Simulation summary

rhombohedral InNi2Fe2 (space group R-3m) by SevenNet-0 (machine-learned potential) → arithmetic mean of the Voigt and Reuss shear moduli 20.55 GPa, Young's modulus E in the Hill approximation 58.77 GPa, c11 212.0 GPa, c12 134.8 GPa, c13 117.5 GPa, c33 143.0 GPa
orthorhombic AlMo (space group Cmmm) by PET-OMAD-S (machine-learned potential) → formation energy from the elements -0.13 eV/atom